Simulation summary

At the HSE06 level, substitutional Ga on an Hf site near the amorphous HfO2/amorphous InGa3Zn2O8 interface (0.8 Å into the amorphous HfO2 from interface 2, at a site bonded to 6 O, Fermi level at the VBM of amorphous InGa3Zn2O8, against α-Ga and hcp Hf) (remark: one site in one model; a hybrid's energy for a metal is a doubtful reference; not checked against measurements) shows a defect formation energy E_f for q = +1 of 5.18 eV, a defect formation energy E_f for q = 0 of 6.98 eV and a defect formation energy E_f for q = -1 of 7.73 eV.
According to RPBE//rev-vdW-DF2, adsorbed Pt(CO)2 on Pt(111) (remark: the same calculation in rev-vdW-DF2 missed its lab check) has a ΔEf [Pt(s), CH4(g), H2O(g), H2(g) reference] of 3.22 eV.
At the optB88-vdW//rev-vdW-DF2 level, PF on the Al-terminated (10-11) surface of Ni2Al3 (remark: the same calculation in rev-vdW-DF2 missed its lab check) shows a formation energy w.r.t. HF(g) + PH3(g) + H2(g) of -1.86 eV.
At the HISS level, an interstitial N2 molecule in amorphous In-Zn oxide (In:Zn = 1:3) (at a site beside a void where it rests at charge 0 as an N2 molecule, with N bonded to In at 2.47 Å, and N bonded to Zn at 2.18 Å, Fermi level at the conduction band minimum, against N2 gas) (remark: a learned potential made the glass; not checked against measurements; without dispersion; one site in one model; includes a lasting rearrangement of the glass) shows an E^f (q = 0) of 1.82 eV.
At the HISS level, a C vacancy near the interface of SiO2 on the polar faces of 4H-SiC (model 3) (1.2 Å into the 4H-SiC from interface 1, the Si face, (0001), of 4H-SiC against SiO2, at a site bonded to 4 Si, Fermi level at the VBM of 4H-SiC, against graphite) (remark: one site in one model; not checked against measurements) shows a defect formation energy E_f for q = 0 of 4.70 eV and a defect formation energy E_f for q = -1 of 7.91 eV.
According to HSE06, O_i near the interfaces of HfO2 with a SiO2 interlayer on Si(110) (0.7 Å into the amorphous SiO2 from interface 1, the upper (110) face of Si against SiO2, bonded to 2 Si at charge 0, bonded to 2 Si at charge -2, Fermi level at the VBM of Si, against O2 molecules) (remark: one site in one model; its rebonding leaves an atom further out short of a bond; its depth differs with its charge; not checked against measurements) has a defect formation energy E_f for q = -1 of 0.11 eV and a defect formation energy E_f for q = -2 of 1.20 eV.
According to r2SCAN+rVV10//rev-vdW-DF2, atomic H adsorbed on Al/Sc-terminated Al3Sc(111) precovered with 2.5 (MeCp) per nm² (lateral cell area: 2.03 nm²) (remark: the same calculation in rev-vdW-DF2 missed its lab check on clean surfaces; the surface itself rearranges; may include a further rebuilding of the surface) has a formation energy relative to H2(g) of -0.40 eV.
At the HISS level, a Si monovacancy in the vicinity of the Si0.75Ge0.25(001)/SiO2 interface with Si0.75Ge0.25 biaxially strained to the Si lattice parameter (interface 1, 0.9 Å into the Si0.75Ge0.25 layer, first shell 2 O + 2 Si, EF at the VBM (Si0.75Ge0.25), μ_Si from elemental Si) (remark: one site in one model; the defect moves or rebonds away from this site; includes a wider rearrangement of the stack; not checked against measurements) shows a defect formation energy E_f for q = -1 of 2.80 eV.
According to r2SCAN+rVV10//rev-vdW-DF2, SiH3 adsorbed on Si-terminated C54-TiSi2(111) precovered with 6.6 I per nm² (1.36 nm² cell) (remark: the same calculation in rev-vdW-DF2 missed its lab check on clean surfaces; the surface itself rearranges) has a ΔE_form (ref. SiH4(g) and H2(g)) of 0.11 eV and an adsorption energy difference from the bare surface (positive if weaker) of 0.54 eV.
At the r2SCAN+rVV10//rev-vdW-DF2 level, Ru(PF3) adsorbed on Ru/Si-terminated CsCl-type RuSi(110) precovered with 14.4 Si per nm² (lateral cell area: 0.97 nm²) (remark: the same calculation in rev-vdW-DF2 missed its lab check on clean surfaces; an adsorbed state may be short-lived) shows a ΔEf [Ru(s), HF(g), PH3(g), H2(g) reference] of -4.05 eV and an adsorption energy difference from the bare surface (positive if weaker) of -2.49 eV.
According to optB86b-vdW on r2SCAN geometries, a neutral Si vacancy (V_Si) in RhSi (Pnma) (rich limits from the elemental reference phases or the onset of spontaneous vacancy formation, neglecting secondary compound phases) (remark: not checked against measurements) has an E_f (Rh-rich) of 1.49 eV and an E_f (Si-rich) of 3.06 eV.
At the RPBE//rev-vdW-DF2 level, Al(CH3O)Cl adsorbate on D0₂₃-type ZrAl3(110), Al termination (remark: the same calculation in rev-vdW-DF2 missed its lab check) shows a reaction energy of formation from solid aluminum and the gases CH4, H2O, HCl and H2 of -1.60 eV.
At the optB88-vdW//rev-vdW-DF2 level, adsorbed CF3C(O)CO on Ir(100) (remark: the same calculation in rev-vdW-DF2 missed its lab check) shows an energy of formation from H2O(g), CH4(g), HF(g) and H2(g) of 5.04 eV.
According to optB88-vdW//rev-vdW-DF2, H(ads) on NbSi2(10-12) (Si termination, N(CH3)2 precoverage 3.9 nm⁻²) (lateral cell area: 1.53 nm²) (remark: the same calculation in rev-vdW-DF2 missed its lab check on clean surfaces) has a formation energy relative to H2(g) of -0.38 eV and an adsorption energy difference from the bare surface (positive if weaker) of 0.04 eV.
According to r2SCAN+rVV10//rev-vdW-DF2, SiH2I on the Ni-terminated (100) surface of δ-Ni2Si (axes b < a < c) bearing 5.7 CO species per nm² (lateral cell area: 1.05 nm²) (remark: the same calculation in rev-vdW-DF2 missed its lab check on clean surfaces; the layer rearranges into a higher form than its reference, and a lower one may exist) has a formation energy w.r.t. SiH4(g) + HI(g) + H2(g) of -2.46 eV.
According to optB88-vdW//rev-vdW-DF2, HfCp(NH)Cl adsorbed on Hf/N-terminated HfN(100) (remark: the same calculation in rev-vdW-DF2 missed its lab check) has a reaction energy of formation from solid hafnium and the gases CH4, HCl, NH3 and H2 of -0.13 eV.
At the HSE06 level, interstitial H near the interface of SiO2 on Si(111) (0.8 Å into the Si from interface 1, bonded to 2 Si at charge +1, bonded to 1 Si at charge -1, Fermi level at the VBM of Si, against H2 molecules) (remark: one site in one model; not checked against measurements) shows a defect formation energy E_f for q = +1 of 0.57 eV and a defect formation energy E_f for q = 0 of 1.63 eV.
At the HSE06 level, substitutional Mg on an Ga site near the amorphous Al2O3/amorphous InGa3Zn2O8 interface (0.3 Å into the amorphous InGa3Zn2O8 from interface 1, at a site bonded to 4 O, Fermi level at the VBM of amorphous InGa3Zn2O8, against hcp Mg and α-Ga) (remark: one site in one model; a hybrid's energy for a metal is a doubtful reference; not checked against measurements) shows a defect formation energy E_f for q = 0 of 0.56 eV and a defect formation energy E_f for q = -1 of 1.70 eV.
According to rev-vdW-DF2, atomic H adsorbed on Ru(10-15) precovered with 1.2 dmbd per nm² (1.69 nm² cell, dmbd: 2,3-dimethylbutadiene) (remark: this method missed its lab check on clean surfaces) has a formation energy relative to H2(g) of -0.67 eV.
At the HSE06 level, an extra H₂O molecule, whole or dissociated into two OH groups, in amorphous Ga-Zn oxide (Ga:Zn = 5:1) (at a site beside a void where it rests at charge 0 as a whole molecule, with O bonded to Ga at 2.14 Å, Fermi level at the conduction band minimum, against water vapour) (remark: a learned potential made the glass; not checked against measurements, and a related check on crystals missed; without dispersion; one site in one model) shows an E^f (q = 0) of -0.10 eV.
According to r²SCAN, a Si vacancy near the interface of SiO2 on relaxed Si0.25Ge0.75(001) (2.4 Å into the Si0.25Ge0.75 from interface 1, at a site bonded to 2 Ge + 2 Si, Fermi level at the VBM of Si0.25Ge0.75, against Si) (remark: one site in one model; includes a wider rearrangement of the stack; not converged with the cell's size; not checked against measurements) has a defect formation energy E_f for q = -2 of 3.37 eV.
At the HSE06 level, a C vacancy near the Al2O3/4H-SiC(0001) interface (1.4 Å into the 4H-SiC from interface 1, the Si face, (0001), of 4H-SiC against Al2O3, at a site bonded to 4 Si, Fermi level at the VBM of 4H-SiC, against graphite) (remark: one site in one model; the defect moves or rebonds away from this site; not converged with the cell's size; not checked against measurements) shows a defect formation energy E_f for q = +4 of -0.01 eV and a defect formation energy E_f for q = +3 of 0.33 eV.
At the optB88-vdW//rev-vdW-DF2 level, Al(iPr-amd)I adsorbed on Al-terminated NiAl(100) (iPr-amd: N,N'-diisopropylacetamidinate) (remark: the same calculation in rev-vdW-DF2 missed its lab check; some starts fell apart, so it may be short-lived) shows a reaction energy of formation from solid aluminum and the gases CH4, NH3, HI and H2 of 1.65 eV.
According to RPBE//rev-vdW-DF2, CH2CH2OH on acac-precovered Mo(110) (2.3 acac/nm²) (1.75 nm² cell, acac: acetylacetonate) (remark: the same calculation in rev-vdW-DF2 missed its lab check on clean surfaces; the layer has a lower arrangement that the search missed) has a formation energy w.r.t. CH4(g) + H2O(g) + H2(g) of 2.88 eV.